First-principles data

orthorhombic HRhTe2 (space group Pmn21)
functional: HSE06+D3(BJ)
formation energy: -0.3 eV per atom

V5Si (space group Cmmm)
functional: PBEsol
formation energy: -0.3 eV per atom

MoRh6Al (space group P4/mmm)
functional: r2SCAN+SOC
formation energy: -0.4 eV per atom

TiZrW2N4 (space group Amm2)
functional: r²SCAN
formation energy: -1.1 eV per atom

tetragonal K4InBr5 (space group I4/m)
functional: WC
remark: doubtful: it includes the strain energy of another functional's geometry
formation energy: -1.6 eV per atom

Cd5S4Te (space group I-4m2)
functional: vdW-DF3-opt2
remark: doubtful: it includes the strain energy of another functional's geometry
formation energy: -0.6 eV per atom

FeRhCoSi (space group F-43m)
functional: RPA@PBEsol
remark: doubtful: it includes the strain energy of another functional's geometry
formation energy: -0.4 eV per atom

rhombohedral NaYSeTe (space group R3m)
functional: rSCAN
remark: doubtful: it includes the strain energy of another functional's geometry
formation energy: -1.8 eV per atom